Within SevenNet-0 (machine-learned potential), As substituting for S in K2Li2SSe [P4mm] (1 in 4) is found to have a substitution energy of 2.3 eV.
Within DFT-r2SCAN, sulfur replacing oxygen (S_O) in quadruple perovskite CaMn₃V₄O₁₂ (1-in-24 replacement) is found to have a substitution energy of 4.1 eV.
Cd substituting for Mg (next to 4 Ir, 4 Mg and 3 Si) in Mg3Ir2ZnSi2 [P3m1] (1 in 12) was studied in PET-OMat-S (machine-learned potential), where its substitution energy equals 0.6 eV.
Cd substituting for In (site 6 of 6) in In6P2AsSb3 [Pmm2] (1 in 12) was studied in r2SCAN+rVV10, where its substitution energy equals 0.7 eV.
Within DFT-r2SCAN, Na substituting for Ca (next to 8 Ge and 4 Pt) in Ca2PtGe3 [P6/mmm] (1 in 8) (remark: doubtful) is found to have a substitution energy of 1.7 eV.
Within DFT-HSE06, silver replacing copper (Ag_Cu) in NiAs-type SnCu (1-in-16 replacement) is found to have a substitution energy of 0.3 eV.
Within TM, hafnium replacing scandium (Hf_Sc) in Sc₃GaO₆ [R-3] (1-in-12 replacement) (remark: doubtful: it includes the strain energy of another functional's geometry) is found to have a substitution energy of 1.7 eV.
Boron replacing gallium (B_Ga) (site 1 of 3) in In₄Ga₃P₆As [R3m] (1-in-9 replacement) was studied in DFT-PBEsol (remark: doubtful: it relaxed to a cell whose proportions differ from the given one's by over 8%), where its substitution energy equals 1.9 eV.
Titanium replacing niobium (Ti_Nb) (next to 2 As and 4 P) in TaNbAsP [P1] (1-in-12 replacement) was studied in DFT-HSE06 (remark: doubtful: it includes the strain energy of another functional's geometry), where its substitution energy equals -0.2 eV.
Within r2SCAN+rVV10, sulfur replacing iodine (S_I) in BaH₄O₂I₂ [C2/c] (1-in-8 replacement) (remark: doubtful: it includes the strain energy of another functional's geometry) is found to have a substitution energy of 2.5 eV.
Pt substituting for Ag in Mo6CoAg [Pm-3] (1 in 4) was studied in DFT-HSE06 (remark: doubtful), where its substitution energy equals -2.5 eV.
Within rVV10, tin replacing bismuth (Sn_Bi) (site 2 of 2) in Bi₂SbSe₃ [P-3m1] (1-in-12 replacement) is found to have a substitution energy of -0.1 eV.
Arsenic replacing nickel (As_Ni) (site 2 of 3) in Ba₆Ni₅O₁₅ [R32] (1-in-5 replacement) was studied in DFT-PBEsol, where its substitution energy equals -2.0 eV.
Within rev-vdW-DF2, antimony replacing chromium (Sb_Cr) in WCr₄Ga [F-43m] (1-in-16 replacement) (remark: doubtful: it includes the strain energy of another functional's geometry) is found to have a substitution energy of 2.1 eV.
Niobium replacing vanadium (Nb_V) in V₂W₃N₅ [P-6m2] (1-in-8 replacement) was studied in DFT-HSE06 (remark: doubtful: it includes the strain energy of another functional's geometry), where its substitution energy equals 0.1 eV.
Tellurium replacing selenium (Te_Se) (4-fold site) in Bi₂Se₃O₁₀ [C2/c] (1-in-6 replacement) was studied in DFT-r2SCAN (remark: doubtful), where its substitution energy equals 0.1 eV.
Bismuth replacing vanadium (Bi_V) in Zn₃V₂O₈ [Cmce] (1-in-4 replacement) was studied in DFT-HSE06, where its substitution energy equals 7.1 eV.
Aluminum replacing arsenic (Al_As) in La₄GeAs₂ [I-42d] (1-in-8 replacement) was studied in DFT-PBEsol, where its substitution energy equals 2.8 eV.
Within DFT-r2SCAN, tantalum replacing hafnium (Ta_Hf) (site 3 of 3) in Hf₅Ti₂C₇ [P-1] (1-in-10 replacement) is found to have a substitution energy of 0.3 eV.
Pt substituting for Pd in Y3Ir2Pd [C2/m] (1 in 4) was studied in SevenNet-l3i5 (machine-learned potential), where its substitution energy equals -0.5 eV.
Lithium replacing titanium (Li_Ti) in TiS₃ [P2₁/m] (1-in-8 replacement) was studied in r2SCAN+rVV10, where its substitution energy equals 4.4 eV.
Cadmium replacing zinc (Cd_Zn) (site 1 of 2) in monoclinic ZnAs₂ (1-in-16 replacement) was studied in DFT-HSE06, where its substitution energy equals 0.5 eV.
Within optB86b-vdW, tantalum replacing niobium (Ta_Nb) (site 5 of 5) in Nb₂AsP [C2] (1-in-16 replacement) (remark: doubtful: it includes the strain energy of another functional's geometry) is found to have a substitution energy of 0.2 eV.
Within SevenNet-0 (machine-learned potential), lead replacing tin (Pb_Sn) in Zn₂SnGeAs₄ [I-4] (1-in-5 replacement) is found to have a substitution energy of 0.8 eV.